{"compound": "Ga4Sc3", "space_group": "Immm", "method": "r2SCAN+rVV10", "shear modulus [GPa]": 58, "Young's modulus [GPa]": 141}
{"compound": "Ti2O9P2", "space_group": "C2/m", "method": "r²SCAN", "shear modulus [GPa]": 64, "Young's modulus [GPa]": 159}